DFT results

1. acetylacetone (enol) adsorbed on α-cristobalite SiO2(101) with 4.9 Si-H per nm², intact molecule, surface coverage 0.61 nm^-2: rev-vdW-DF2//r²SCAN+rVV10 (remark: not checked against measurements; at best metastable, as a reacted form is lower in r2SCAN+rVV10) adsorption energy (negative if bound) -0.37 eV
2. ferroelectric orthorhombic hafnium oxide, hydrogen–yttrium complex (H_i–Y_Hf), charge -1, spin 1/2, about C1 symmetry, nucleus: Hf with 7 O at 2.03 to 2.26 Å, 4.35 Å from the atom with the most spin: HSE06 (remark: this charge is never the stable one; the electron may be partly the host's own; the isotropic part lacks core polarization) ¹⁷⁷Hf HFC principal value Aii (lowest in magnitude) 16.8 MHz, intermediate-magnitude principal value of the ¹⁷⁷Hf hyperfine tensor 17.1 MHz, hafnium-177 hyperfine interaction tensor eigenvalue farthest from zero 19.6 MHz